crystal	case	method	remark	¹⁷O NMR quadrupolar coupling parameter C_Q [MHz]
amorphous InGaZnO4	O atom (bonded to 2 In and 1 Zn; 2.37 Å from the defect) at interstitial H (charge +1; as a hydroxyl; nearest metals Zn at 2.3 Å, Zn at 2.5 Å, In at 2.5 Å, In at 2.6 Å and In at 2.8 Å)	HSE06 on r²SCAN geometries	such values missed their lab check; a learned potential made the glass	3.31